Calculated properties

Formula	Symmetry	Functional	Result
ZrGa2Al6	C2/m	r2SCAN	Drude plasma frequency 5.46 eV; rms Fermi velocity ⟨v_F²⟩^(1/2) 7.65 ×10⁵ m/s; bulk resistivity × electron mean free path 13.8 ×10⁻¹⁶ Ω m²; plasma frequency along the direction where it is lowest 4.41 eV; largest principal plasma frequency 6.28 eV; best-axis ρλ 11.3 ×10⁻¹⁶ Ω m²
SrPdAuSi2	I-4m2	r2SCAN	Drude plasma frequency 5.29 eV; rms Fermi velocity ⟨v_F²⟩^(1/2) 6.94 ×10⁵ m/s; bulk resistivity × electron mean free path 13.0 ×10⁻¹⁶ Ω m²; plasma frequency along the direction where it is lowest 5.07 eV; largest principal plasma frequency 5.70 eV; best-axis ρλ 11.4 ×10⁻¹⁶ Ω m²
Mg3Ga3Sn	Cmmm	r2SCAN	Drude plasma frequency 5.15 eV; rms Fermi velocity ⟨v_F²⟩^(1/2) 8.17 ×10⁵ m/s; bulk resistivity × electron mean free path 16.7 ×10⁻¹⁶ Ω m²; plasma frequency along the direction where it is lowest 4.53 eV; largest principal plasma frequency 5.74 eV; best-axis ρλ 14.4 ×10⁻¹⁶ Ω m²
Gd2OsIrP2O2	P-4m2	r2SCAN	Drude plasma frequency 2.97 eV; rms Fermi velocity ⟨v_F²⟩^(1/2) 6.19 ×10⁵ m/s; bulk resistivity × electron mean free path 34.5 ×10⁻¹⁶ Ω m²; plasma frequency along the direction where it is lowest 0.55 eV; largest principal plasma frequency 3.62 eV; best-axis ρλ 23.3 ×10⁻¹⁶ Ω m²
Sc2Hf3Zr	C2/c	r2SCAN	Drude plasma frequency 2.53 eV; rms Fermi velocity ⟨v_F²⟩^(1/2) 2.11 ×10⁵ m/s; bulk resistivity × electron mean free path 18.3 ×10⁻¹⁶ Ω m²; plasma frequency along the direction where it is lowest 2.32 eV; largest principal plasma frequency 2.71 eV; best-axis ρλ 17.0 ×10⁻¹⁶ Ω m²
Zr4C3Sb	P63/mmc	r2SCAN	Drude plasma frequency 4.14 eV; rms Fermi velocity ⟨v_F²⟩^(1/2) 6.76 ×10⁵ m/s; bulk resistivity × electron mean free path 20.6 ×10⁻¹⁶ Ω m²; plasma frequency along the direction where it is lowest 2.75 eV; largest principal plasma frequency 4.68 eV; best-axis ρλ 16.6 ×10⁻¹⁶ Ω m²
Li2CdSb	Fm-3m	r2SCAN	Drude plasma frequency 6.40 eV; rms Fermi velocity ⟨v_F²⟩^(1/2) 11.6 ×10⁵ m/s; bulk resistivity × electron mean free path 14.1 ×10⁻¹⁶ Ω m²
V2PtN	R-3m	r2SCAN	Drude plasma frequency 5.02 eV; rms Fermi velocity ⟨v_F²⟩^(1/2) 4.25 ×10⁵ m/s; bulk resistivity × electron mean free path 8.70 ×10⁻¹⁶ Ω m²; plasma frequency along the direction where it is lowest 2.99 eV; largest principal plasma frequency 5.77 eV; best-axis ρλ 6.60 ×10⁻¹⁶ Ω m²
Y3ZrN4	Cmmm	r2SCAN	Drude plasma frequency 4.87 eV; rms Fermi velocity ⟨v_F²⟩^(1/2) 9.20 ×10⁵ m/s; bulk resistivity × electron mean free path 19.2 ×10⁻¹⁶ Ω m²; plasma frequency along the direction where it is lowest 4.67 eV; largest principal plasma frequency 5.02 eV; best-axis ρλ 18.3 ×10⁻¹⁶ Ω m²
C14 MgZn2	-	r2SCAN	Drude plasma frequency 5.13 eV; rms Fermi velocity ⟨v_F²⟩^(1/2) 8.39 ×10⁵ m/s; bulk resistivity × electron mean free path 16.8 ×10⁻¹⁶ Ω m²; plasma frequency along the direction where it is lowest 5.03 eV; largest principal plasma frequency 5.17 eV; best-axis ρλ 16.2 ×10⁻¹⁶ Ω m²
Au4Al2Sn	R-3m	r2SCAN	Drude plasma frequency 5.88 eV; rms Fermi velocity ⟨v_F²⟩^(1/2) 10.0 ×10⁵ m/s; bulk resistivity × electron mean free path 14.7 ×10⁻¹⁶ Ω m²; plasma frequency along the direction where it is lowest 4.25 eV; largest principal plasma frequency 6.55 eV; best-axis ρλ 12.0 ×10⁻¹⁶ Ω m²
CaAcOsO6	P312	r2SCAN	Drude plasma frequency 1.10 eV; rms Fermi velocity ⟨v_F²⟩^(1/2) 1.15 ×10⁵ m/s; bulk resistivity × electron mean free path 51.3 ×10⁻¹⁶ Ω m²; plasma frequency along the direction where it is lowest 0.93 eV; largest principal plasma frequency 1.38 eV; best-axis ρλ 33.3 ×10⁻¹⁶ Ω m²